PBE gives Tl2ZnTiS4 [C2/m, #12] (shear strain of +1.5% between the [100] and [010] directions) an average distance from each atom to its closest neighbor of 2.583 Å, a shortest Zn–X distance (X in the first shell) of 2.441 Å and a longest center-to-vertex distance in the Zn coordination polyhedron of 2.459 Å.